Simulation summary

additional H atom in a-Ta4N5, one simulation cell, energetically preferred site, three Ta atoms at 2.01, 2.24 and 2.31 Å, ZPE neglected | PBEsol on rescaled r²SCAN geometries (remark: not checked against measurements; a learned potential made the glass) | ΔE_sol per atom from H2(g) at the lowest-energy site: -0.39 eV
pair of neutral Se and Pb atoms in vacuum, lowest state found, referenced to the free atoms | scalar-relativistic CCSD(T) (remark: not checked against measurements; lacks spin-orbit coupling, which matters here) | two-body interaction energy at 1.1 Å separation: 151.8 eV | two-body interaction energy at 1.2 Å separation: 97.31 eV | two-body interaction energy at 1.3 Å separation: 62.80 eV | two-body interaction energy at 1.4 Å separation: 40.30 eV | two-body interaction energy at 1.5 Å separation: 25.28 eV | two-body interaction energy at 1.6 Å separation: 15.11 eV
(2×2)-O/Ru(0001) (0.25 ML, hcp hollow), surface Ru atom (bonded to O and 9 Ru, and to Cl of the adsorbate; 1.1 Å below the adsorbate-free surface's top heavy atom) beside reacted SiMe3Cl (split into C3H9Si (on O) and Cl (on Ru)), adsorbed at an areal density of 0.99/nm² | RPBE ΔSCF on r²SCAN+rVV10 geometries (remark: its lab check passed, but had no case like this; other products may be lower) | Ru 3d5/2 core-level binding energy relative to EF (calibrated against one experimental peak): 280.04 eV | Ru 3d5/2 binding energy shift relative to the substrate peak: 0.04 eV
a-Si3N4 slab terminated by NH2 (4.3 nm⁻²) and NH (4.3 nm⁻²), H2O adsorbed on a full inhibitor layer of CF3COOH (bound by CF3COOH + NH2* → C2O2F3* + NH3; 3.4 per nm²), 1.16 nm² periodic slab, gas held at 10 Pa | transition-state theory on optB88-vdW//r²SCAN+rVV10 (remark: r2SCAN+rVV10 missed its lab check on layers' densities and losses; one patch of a glass that a learned potential made; the slab has a lower form) | base-10 logarithm of the equilibrium fractional coverage of the intact adsorbate at 250 °C, without reactions: -5.4